Formula; Symmetry; Case; Functional; E_strain [meV atom⁻¹]; Mean in-plane stress (negative in compression) [GPa]
ordered Sb₂Se₁.₅Te₁.₅; #31; (010) biaxial strain, ε = -1%; PET-MAD-S 1.6+D3(BJ) (machine-learned potential); 1.042; -0.532